compound, system, theory, remark, work-function-corrected N 1s binding energy shift vs. N with 3 bonded H neighbours in NH3 vapour (Φ of the adsorbate-free surface added) [eV], "initial-state N 1s binding energy shift (vs. N bound to 3 H in gaseous NH3, work function of the adsorbate-free surface added) [eV]", "N 1s binding-energy shift due to final-state effects, relative to nitrogen bonded to 3 hydrogen atoms in gaseous NH3, after adding the work function of the surface without adsorbates [eV]"
"Ru(0001), with a quarter layer of O in hcp hollows (2×2)", "N atom (in NH2; bonded to 2 H, and to 2 Ru of the surface) of the adsorbed product of the step NH3 → NH2* + H* (NH3 dissociates at a bond to H), coverage 0.99 per nm²", r2SCAN ΔSCF on r2SCAN+rVV10 geometries, not checked against measurements; the product may have lower forms, -2.38, 2.30, -4.68